## ScAsS (Pnma)
r2SCAN results
formation energy from the elements: -1.5 eV per atom

## La2Th3 (R-3m)
r2SCAN+rVV10 results
formation energy from the elements: 0.0 eV per atom

## VTi2O5 (C2/c)
r2SCAN+U results
formation energy from the elements: -3.0 eV per atom

## Ni7Cu2 (P-31m)
r2SCAN results
formation energy from the elements: 0.0 eV per atom

## Ta3ZrC4 (R-3m)
r2SCAN results
formation energy from the elements: -0.8 eV per atom

## Sn5CaSr2 (Cmcm)
r2SCAN results
formation energy from the elements: -0.6 eV per atom

## MoScO4 (P-1), no spin
r2SCAN results
formation energy from the elements: -2.8 eV per atom

## PtMo (Pmma)
r2SCAN results
formation energy from the elements: -0.3 eV per atom